Computed values

- rhombohedral KTiSe2 (space group No. 160): MACE-MPA-0 (machine-learned potential) lowest optical phonon at the zone centre (negative if imaginary) 94.29 cm⁻¹
- trigonal InAlPSb (space group No. 156): PBE lowest optical phonon at the zone centre (negative if imaginary) 48.88 cm⁻¹
- In3GaSe4 (space group P21/m): PET-OMat-S+D3(BJ) (machine-learned potential) lowest optical phonon at the zone centre (negative if imaginary) 17.55 cm⁻¹
- monoclinic Ge2SSe (space group No. 11): LDA lowest optical phonon at the zone centre (negative if imaginary) 46.19 cm⁻¹
- orthorhombic Ti2Co4AgAl (space group No. 65): PET-OMat-S (machine-learned potential) lowest optical phonon at the zone centre (negative if imaginary) 97.16 cm⁻¹
- monoclinic Sb4Se3Te3 (space group No. 12): PET-OMAD-S+D3(BJ) (machine-learned potential) lowest optical phonon at the zone centre (negative if imaginary) 39.13 cm⁻¹
- orthorhombic BaSrF4 (space group No. 31): PET-MAD-S 1.6 (machine-learned potential) lowest optical phonon at the zone centre (negative if imaginary) 50.01 cm⁻¹
- orthorhombic FeNiB (space group No. 46): MACE-MPA-0 (machine-learned potential) lowest optical phonon at the zone centre (negative if imaginary) 120.8 cm⁻¹
- Zn5S2Se2Te (space group R3m): MACE-MPA-0 (machine-learned potential) lowest optical phonon at the zone centre (negative if imaginary) 32.41 cm⁻¹
- TiCoNiSi6 (space group I4mm): PET-OMat-S (machine-learned potential) lowest optical phonon at the zone centre (negative if imaginary) 138.4 cm⁻¹
- rhombohedral CaPbS2 (space group No. 166): PBEsol lowest optical phonon at the zone centre (negative if imaginary) 75.52 cm⁻¹, mean electronic relative permittivity 7.737
- trigonal InGaNAs (space group No. 156): PET-OMat-S (machine-learned potential) lowest optical phonon at the zone centre (negative if imaginary) 69.99 cm⁻¹